DFT results

Q: What does PBEsol on HSE06 geometries give for Nb on the Ga site in gallium nitride (charge +1, spin 1/2, about C1 symmetry, nucleus: Ga with 4 N at 1.93 to 1.98 Å, 3.16 Å from the atom with the most spin) (remark: the isotropic part lacks core polarization)?
A: The isotropic hyperfine parameter a(⁶⁹Ga) is 93.3 MHz and the axial hyperfine coupling constant b of ⁶⁹Ga (with A∥ = a + 2b) is 2.72 MHz.